Simulation summary

rhombohedral ScY₃O₆ (R3) / GW (G0W0@PBE) / calculated smallest direct gap: 6.238 eV
rhombohedral WSnAg₂S₆ (R3) / MACE-MPA-0 (machine-learned potential) (remark: without LO-TO splitting) / highest zone-center phonon frequency: 376 cm-1